HSE06 ΔSCF on r2SCAN geometries run on ZnGaInO4 [P2/m], antisite Ga on the In sublattice, Ga and Zn ordered in rows, charge 0, on the In site with 6 O at 2.17 to 2.23 Å, atom: O with 2 Ga at 1.94 to 2.12 Å and 2 In at 2.22 Å, 2.1 Å from the defect (remark: such values missed their lab check) finished: oxygen 1s core-electron binding energy minus its value at the same site in the defect-free lattice = -0.05 eV, O 1s core-level binding energy shift relative to the average over O sites in the perfect crystal = -0.14 eV
HSE06 ΔSCF on r2SCAN geometries run on α-quartz SiO2, Ga-H pair (Ga_{Si}–H_{i}), charge 0, atom: O with 1 Si at 1.59 Å and 1 Ga at 1.77 Å, 1.8 Å from the defect (remark: such values missed their lab check) finished: binding-energy shift of the O 1s photoemission peak from its position in the defect-free material = -1.10 eV
HSE06 ΔSCF run on amorphous HfO2 on amorphous SiO2, O atom (bonded to 3 Hf at 2.02 to 2.40 Å; 3.8 Å from the defect's centre; 4.3 Å into the amorphous HfO2 from the interface) at a regular Hf atom (as a self-trapping site) (charge -1; spin moment 1 μB; 2.0 Å into the amorphous HfO2 from the interface) in a stack (remark: atoms' shifts narrowly missed their lab check; one small model of the interface; the mean of any spin-split line; includes a wider rearrangement of the stack) finished: O 1s core-level shift relative to the same atom in the defect-free structure = -0.23 eV
HSE06 ΔSCF on r2SCAN+rVV10 geometries run on amorphous HfO2 with 6.7 OH per nm², O atom (bonded to H and C; donating an H bond to O) of intact adsorbed acetic acid, coverage 0.84 per nm² (remark: not checked against measurements; one small patch, and a learned potential made the glass) finished: O 1s core-level shift (CLS) from the O with H and C as bonded neighbors in an isolated AcOH molecule = -1.88 eV